When the gas-phase reaction Sc(NCO)3 → Sc(NCO)2 + NCO is calculated with ωB97M-V//PBE0-D3(BJ) (remark: not checked against measurements), the bond dissociation enthalpy, ΔH_298 is 501.3 kJ mol⁻¹, the ΔrG (298 K, 1 bar) is 451 kJ mol⁻¹, the ΔrG (500 K, 1 bar) is 414 kJ mol⁻¹ and the ΔrG (700 K, 1 bar) is 378 kJ mol⁻¹. When the gas-phase reaction SnMe3Br → SnMe2Br + Me is calculated with CCSD(T)//PBE0-D3(BJ), the bond dissociation enthalpy, ΔH_298 is 290.2 kJ mol⁻¹. When the gas-phase reaction SeCl(SH) → SeCl + SH is calculated with ωB97M-V//PBE0-D3(BJ) (remark: not checked against measurements), the bond dissociation enthalpy, ΔH_298 is 233.2 kJ mol⁻¹, the ΔrG (298 K, 1 bar) is 195 kJ mol⁻¹, the ΔrG (500 K, 1 bar) is 168 kJ mol⁻¹ and the ΔrG (700 K, 1 bar) is 142 kJ mol⁻¹. When the gas-phase reaction RhCl(cod) → RhCl + cod (cod: 1,5-cyclooctadiene) is calculated with ωB97M(2)//PBE0-D3(BJ) (remark: not checked against measurements; spin-orbit coupling is treated only roughly), the bond dissociation enthalpy, ΔH_298 is 366.5 kJ mol⁻¹. When the gas-phase reaction GaH3(NMe3) → GaH3 + NMe3 is calculated with CCSD(T)//PBE0-D3(BJ), the bond dissociation enthalpy, ΔH_298 is 112.8 kJ mol⁻¹. We ran PBE0-D3(BJ) on the gas-phase reaction SiF → Si + F and found that its bond dissociation enthalpy, ΔH_298 is 575.6 kJ mol⁻¹ and its reaction entropy at 298 K and 1 bar is 101 J/(mol K). When the gas-phase reaction Zr(OMe)4(NHMe2) → Zr(OMe)4 + HNMe2 is calculated with ωB97M(2)//PBE0-D3(BJ) (remark: not checked against measurements), the bond dissociation enthalpy, ΔH_298 is 70.6 kJ mol⁻¹. When the gas-phase reaction Pb(NMe2)2 → Pb(NMe2) + NMe2 is calculated with ωB97M-V//PBE0-D3(BJ) (remark: not checked against measurements), the bond dissociation enthalpy, ΔH_298 is 188.1 kJ mol⁻¹, the ΔrG (298 K, 1 bar) is 135 kJ mol⁻¹, the ΔrG (500 K, 1 bar) is 98 kJ mol⁻¹ and the ΔrG (700 K, 1 bar) is 61 kJ mol⁻¹. We ran ωB97M-V//PBE0-D3(BJ) on the gas-phase reaction MnCp(CO)2(thf) → MnCp(CO)(thf) + CO (thf: tetrahydrofuran) (remark: this method missed its lab check; unsure, as CCSD(T) disagrees; a ground state's spin is unsure) and found that its bond dissociation enthalpy, ΔH_298 is 125.6 kJ mol⁻¹, its ΔrG (298 K, 1 bar) is 61 kJ mol⁻¹, its ΔrG (500 K, 1 bar) is 18 kJ mol⁻¹ and its ΔrG (700 K, 1 bar) is -25 kJ mol⁻¹. When the gas-phase reaction Si(nBu)(OMe)3 → Si(OMe)3 + nBu is calculated with ωB97M(2)//PBE0-D3(BJ), the bond dissociation enthalpy, ΔH_298 is 397.3 kJ mol⁻¹. When the gas-phase reaction SiCl2(thf) → SiCl2 + THF (thf: tetrahydrofuran) is calculated with ωB97M-V//PBE0-D3(BJ) (remark: not checked against measurements), the bond dissociation enthalpy, ΔH_298 is 79.2 kJ mol⁻¹, the ΔrG (298 K, 1 bar) is 29 kJ mol⁻¹, the ΔrG (500 K, 1 bar) is -5 kJ mol⁻¹ and the ΔrG (700 K, 1 bar) is -39 kJ mol⁻¹. When the gas-phase reaction SnHBr3 → SnBr3 + H is calculated with ωB97M-V//PBE0-D3(BJ), the bond dissociation enthalpy, ΔH_298 is 280.8 kJ mol⁻¹, the ΔrG (298 K, 1 bar) is 245 kJ mol⁻¹, the ΔrG (500 K, 1 bar) is 221 kJ mol⁻¹ and the ΔrG (700 K, 1 bar) is 197 kJ mol⁻¹. We ran CCSD(T)//PBE0-D3(BJ) on the gas-phase reaction InMe3(SMe2) → InMe3 + Me2S and found that its bond dissociation enthalpy, ΔH_298 is 55.4 kJ mol⁻¹. When the gas-phase reaction Ca(dmp)2 → Ca(dmp) + dmp (dmp: 3-dimethylaminopropyl) is calculated with ωB97M(2)//PBE0-D3(BJ) (remark: not checked against measurements), the bond dissociation enthalpy, ΔH_298 is 275.9 kJ mol⁻¹. We ran ωB97M-V//PBE0-D3(BJ) on the gas-phase reaction SiMe2(OMe)2 → SiMe(OMe)2 + Me and found that its bond dissociation enthalpy, ΔH_298 is 409.5 kJ mol⁻¹, its ΔrG (298 K, 1 bar) is 359 kJ mol⁻¹, its ΔrG (500 K, 1 bar) is 325 kJ mol⁻¹ and its ΔrG (700 K, 1 bar) is 292 kJ mol⁻¹. We ran r2SCAN-D4//PBE0-D3(BJ) on the gas-phase reaction AlH2I → AlHI + H (remark: not checked against measurements) and found that its bond dissociation enthalpy, ΔH_298 is 326.8 kJ mol⁻¹.